Cl on S's site beside a vacancy of S in the same plane in free-standing monolayer 2H-WS2 by r2SCAN+rVV10 (remark: not checked against measurements) -> pairing energy for neutral pair from neutral constituents (positive = bound) 0.54 eV
a-InGaZnO4 (6.9 OH/nm²), surface O atom (bonded to Ga, and to W of the adsorbate; 0.6 Å below the adsorbate-free surface's top heavy atom) beside the adsorbed product of the step O-WF5* + H2O → O-WF4(OH)* + HF (earlier: WF6 binds at O-H and loses F as HF), 0.86 nm⁻² coverage by r2SCAN+rVV10 (remark: one small patch, and a learned potential made the glass; the surface is metastable, as it has a lower form; the product may have lower forms) -> O–Ga bond length 1.89 angstrom, O–W bond length to the adsorbate 1.80 angstrom